DFT results

## copper magnesium gallium telluride CuMg2GaTe4 in I-42m
r2SCAN+rVV10 results
modulus of rigidity (G): 18 GPa
Young's modulus (Y): 47 GPa

## strontium silver scandium oxide Sr2AgScO4 in P4/mmm
r2SCAN meta-GGA results
formation energy from the elements: -2.7 eV atom⁻¹